First-principles data

Q: What does HSE06 on r2SCAN geometries give for a Ga atom (bonded to 4 O; 3.48 Å from the defect) at an O vacancy holding one H (charge -1; as H on metal; the missing O was bonded to 1 In, 1 Ga and 2 Zn; nearest metals Zn at 1.7 Å, Ga at 2.0 Å, Zn at 2.3 Å, In at 2.5 Å and Zn at 3.2 Å) in amorphous InGaZnO4 of low density (4.75 g/cm³) (remark: such values missed their lab check; a learned potential made the glass; it may ionize in a larger cell; metals trap two of the electrons, and in HSE06 such forms are almost never as stable as charge +1)?
A: The ⁷¹Ga quadrupole coupling constant (C_Q) is 26.8 MHz.